HISS gives O replacing As near the interface of Al2O3 on As-terminated In0.5Ga0.5As(001) (7.3 Å into the In0.5Ga0.5As from interface 1, the upper As-terminated (001) face of In0.5Ga0.5As against Al2O3, at a site bonded to 2 Ga + 2 In) (remark: one site in one model; shallow levels aren't counted) an equilibrium charge state with EF = E_VBM of In0.5Ga0.5As of 1 e and a stable defect charge state at EF = EC of In0.5Ga0.5As of -1 e.

TASK gives Ga replacing As near the interface between pseudomorphic In0.5Ga0.5As and the InP(001) substrate (9.6 Å into the In0.5Ga0.5As from interface 2, at a site bonded to 2 Ga + 2 In) (remark: one site in one model; shallow levels aren't counted) an equilibrium charge state with EF = E_VBM of In0.5Ga0.5As of 0.00 e and a stable defect charge state at EF = EC of In0.5Ga0.5As of -2 e.